formula	symmetry	case	functional	remark	result
conversion of In(OH)₂(OIn(OH)₂(H₂O))(H₂O) into InBr(OH)₂(H₂O) and In(OH)₃(H₂O) by reaction with HBr in water	-	in pure water, 1 M undissociated molecules, continuum solvation only	ωB97M-V/C-PCM//B3LYP-D4	checked against only a few measurements	Gibbs energy of reaction at 25 °C -63.8 kJ/mol
an isolated pair of neutral F and Mn atoms	-	lowest electronic state found, head-on collision, by centre-of-mass energy	scalar-relativistic LDA	not checked against measurements	distance of closest approach (at 1 eV) 1.277 Å; distance of closest approach (at 3 eV) 1.238 Å; distance of closest approach (at 10 eV) 1.140 Å; distance of closest approach (at 30 eV) 0.975 Å; distance of closest approach (at 100 eV) 0.747 Å; distance of closest approach (at 300 eV) 0.562 Å
non-crystalline InGaZnO₄	-	Ga atom (bonded to 4 O at 1.79 to 1.89 Å), defect-free, melt-quenched sample 1	HSE06 on r²SCAN geometries	such values missed their lab check; a learned potential made the glass	quadrupole coupling C_Q of ⁷¹Ga 17.1 MHz
AlN(0001) with its top Al layer fully capped by OH and H₂O in a 3:1 ratio	-	Cl atom (no bond to the surface; accepting 3 H bonds from O) of reacted HfCl4 (split into Cl3Hf (on O) and Cl (with no bond to the surface)), areal coverage of 1.00 per square nanometer	PBEsol ΔSCF on r²SCAN+rVV10 geometries	its lab check passed, but had no case like this; the slab has an unscreened polarization field; the surface is metastable, as it has a lower form; the slab's own field lowers the top's lines by roughly 0.55 eV against the substrate's; other products may be lower	core-level Cl 2p3/2 binding energy (from the vacuum level of the adsorbate-free surface, calibrated to one measured line) 202.25 eV
monoclinic ZrO2	P21/c	Ge on Zr's site next to interstitial O, in its lowest form at each charge	HSE	not checked against measurements	relaxation volume (charge +1, Fermi level at the valence band top) 2.5 Å³; relaxation volume (charge +1, Fermi level at the conduction band bottom) 1.9 Å³
NiSi	Pnma, no. 62	tungsten incorporated on the nickel sublattice (WNi), chemical potentials bounded by the elemental phases or spontaneous vacancy formation, competing compounds not considered	optB86b-vdW on r²SCAN geometries	not checked against measurements	solution energy (Ni-rich, W from bulk W) 1.95 eV; solution energy (Si-rich, W from bulk W) 0.97 eV
GaN(0001) with OH and H₂O coadsorbed in a 3:1 ratio and occupying all top-layer Ga sites	-	band of the O-H stretch of hydrogen-bonded OH2 bonded to Ga (the 2nd highest in wavenumber of 5 such; one mode per cell), cell covering 1.0 square nanometres	GGA-PBEsol	the slab has an unscreened polarization field	mean length of the stretching bonds 1.024 Å
InF₃ (01-12) surface	-	reaction In* + 3 F* + 3 H(Me2amd)(g) → In vacancy + In(Me2amd)3(g) + 3 HF(g) (Me2amd = N,N'-dimethylacetamidinate) at a top In atom (originally bonded to 6 F), simulation cell with a 1.17 nm² cross-section parallel to the surface	ωB97M-V//r²SCAN+rVV10	r2SCAN+rVV10 missed its lab check on which materials etch	overall reaction energy per atom removed 4.29 eV
reaction of the F⁻ anion with the silicon nitride model compound Si(NHSiH₃)(NH₂)₂-NH₂ to break the Si–N bond under aqueous conditions	-	explicit solvation by 3 further H2O, 1 mol dm⁻³ etchant, by an associative mechanism	ωB97M-V/SMD//B3LYP-D4	this method missed its lab check	Gibbs energy of the reactant complex relative to the separated reactants (25 °C) 25.7 kJ/mol; Gibbs energy of the first transition state relative to the separated reactants (Si-F forms, 25 °C) 69.9 kJ/mol; Gibbs energy of the first intermediate relative to the separated reactants (adduct, 25 °C) 44.2 kJ/mol; Gibbs energy of the second transition state relative to the separated reactants (H transfer, 25 °C) 50.4 kJ/mol; Gibbs energy of the second intermediate relative to the separated reactants (adduct, 25 °C) 36.1 kJ/mol; Gibbs energy of the third transition state relative to the separated reactants (Si-N breaks, 25 °C) 55.5 kJ/mol
third transition state in the aqueous cleavage of the Ge-Ge bond of GeH3-GeH3 (a cluster model of germanium) by F⁻	-	3 further explicit waters, etchant at 1 mol/L, direct path with no adduct; at this point: H transfer	ωB97M-V/SMD//B3LYP-D4	-	intrinsic atomic orbital charge on the central Ge 0.82 e; intrinsic atomic orbital charge on the leaving Ge -0.08 e
the gas-phase dissociative ionization e⁻ + BOI → BO + I⁺ + 2 e⁻	-	-	CCSD(T)//ωB97X-D3(BJ)	not checked against measurements	thermochemical threshold energy at 0 K 13.78 eV
gaseous SiF2⁺	-	doublet, cation of: silicon difluoride	ωB97X-D3(BJ)	-	zero-point energy 0.146 eV
ZnO(0001) (wurtzite, hydroxylated, 5.6 bridging OH/nm²)	-	reacted SiCl4 (split into Cl3Si (on O) and Cl (on Zn)), areal coverage of 0.92 per square nanometer	r²SCAN on r²SCAN+rVV10 geometries	the slab has an unscreened polarization field; other products may be lower	shift of the vacuum level by the adsorbate (relative to the adsorbate-free surface) 1.74 eV
gas-phase reaction AgCl(NH3) → AgCl + NH3	-	-	a collision-limit estimate on CCSD(T)//PBE0-D3(BJ)	not checked against measurements	log10 of an upper bound on the high-pressure rate constant in s⁻¹ (200 °C) 2.9; log10 of an upper bound on the high-pressure rate constant in s⁻¹ (300 °C) 5.4; log10 of an upper bound on the high-pressure rate constant in s⁻¹ (400 °C) 7.1
clean Si-Co-Si trilayer-terminated CoSi₂(111)	-	F atom (bonded to Si of the surface; one of 3 alike) of reacted SF6 (split into F3S (on Co) and 3 × F (on Si)), areal coverage of 0.91 per square nanometer	r²SCAN ΔSCF on r²SCAN+rVV10 geometries	not checked against measurements; other products may be lower	core-level F 1s binding-energy shift (relative to F bonded to S in gaseous SF6, after adding the adsorbate-free surface's work function) -4.85 eV; initial-state part of the F 1s shift (relative to F bonded to S in gaseous SF6, after adding the adsorbate-free surface's work function) -1.61 eV; final-state (screening) part of the F 1s shift (relative to F bonded to S in gaseous SF6, after adding the adsorbate-free surface's work function) -3.24 eV
HgMg₂	Pnma, no. 62	r2SCAN-optimized geometry with lattice parameters b < a < c	r²SCAN+SOC + Boltzmann transport with a constant mean free path	the same calculation in r2SCAN missed its lab check; the mean Hall coefficient's sign depends on the scattering that is assumed	ordinary weak-field Hall coefficient at 295 K (negative if electron-like) (field along a) 0.846 ×10⁻¹⁰ m³/C; ordinary weak-field Hall coefficient at 295 K (negative if electron-like) (field along b) -3.49 ×10⁻¹⁰ m³/C; ordinary weak-field Hall coefficient at 295 K (negative if electron-like) (field along c) 0.754 ×10⁻¹⁰ m³/C; ordinary weak-field Hall coefficient at 295 K (negative if electron-like) (averaged over directions) -0.630 ×10⁻¹⁰ m³/C